Ba2GeSbSe5 (Cmc21) was studied in r²SCAN+rVV10, where its mean Bader basin volume V_Bader of Ba equals 27.0 Å^3, its mean Bader basin volume V_Bader of Ge equals 17.9 Å^3, its mean Bader basin volume V_Bader of Sb equals 24.0 Å^3 and its mean Bader basin volume V_Bader of Se equals 33.9 Å^3.

Co2SrBr6 (C2/c) was studied in r²SCAN+U+rVV10, where its mean Bader basin volume V_Bader of Sr equals 19.7 Å^3, its mean Bader basin volume V_Bader of Co equals 14.1 Å^3 and its mean Bader basin volume V_Bader of Br equals 37.5 Å^3.

Within DFT-r2SCAN, RuMg2La2 (C2/c) is found to have a mean Bader basin volume V_Bader of La of 29.0 Å^3, a mean Bader basin volume V_Bader of Mg of 16.7 Å^3 and a mean Bader basin volume V_Bader of Ru of 41.6 Å^3.

Within DFT-r2SCAN, Ni5Ta3Sb5 (C2) is found to have a mean Bader basin volume V_Bader of Ta of 15.2 Å^3, a mean Bader basin volume V_Bader of Ni of 15.6 Å^3 and a mean Bader basin volume V_Bader of Sb of 26.0 Å^3.

AgYYbS3 (C2/m) was studied in DFT-r2SCAN, where its mean Bader basin volume V_Bader of Ag equals 19.4 Å^3, its mean Bader basin volume V_Bader of Yb equals 16.6 Å^3, its mean Bader basin volume V_Bader of Y equals 14.3 Å^3 and its mean Bader basin volume V_Bader of S equals 26.4 Å^3.

Within DFT-r2SCAN, Ir2Ni2Cr (Immm) is found to have a mean Bader basin volume V_Bader of Cr of 8.9 Å^3, a mean Bader basin volume V_Bader of Ni of 10.3 Å^3 and a mean Bader basin volume V_Bader of Ir of 16.4 Å^3.

RhHfGe (Pnma) was studied in DFT-r2SCAN, where its mean Bader basin volume V_Bader of Hf equals 13.8 Å^3, its mean Bader basin volume V_Bader of Rh equals 18.5 Å^3 and its mean Bader basin volume V_Bader of Ge equals 16.7 Å^3.

FeMn3 (Cmcm) was studied in DFT-r2SCAN, where its mean Bader basin volume V_Bader of Mn equals 12.9 Å^3 and its mean Bader basin volume V_Bader of Fe equals 13.7 Å^3.